Measurements on MnAl (τ, P4/mmm) find an ordered moment of 1.94 μB (for Mn). Calculations on manganese aluminum (MnAl) (space group No. 123) with HISS yield a DOS within ~0.2 eV of EF of 0.369 states/eV per atom, a DOS spin polarization near EF of -52.27 % and a highest spin magnetic moment among all atomic sites of 3.681 μB.